First-principles data

1. Ni₃Si in amorphous form, rapidly quenched liquid, ferromagnetic starting configuration, no atomic motion, two spin channels as parallel conductors: PBEsol + Kubo-Greenwood (remark: this method missed its lab check on glasses; spin mixing could raise it; one sample is partly crystalline; a learned potential made the glass) residual electrical resistivity 89.7 μΩ-cm
2. Mo (molybdenum) (Im3̄m), randomly distributed substitutional Pd on Mo sites, 3.0 defects per 100 lattice sites, static lattice, directionally averaged: r2SCAN + Kubo-Greenwood on PBEsol geometries residual electrical resistivity 20.6 μΩ-cm, residual resistivity per unit defect concentration 6.9 μΩ cm per % of sites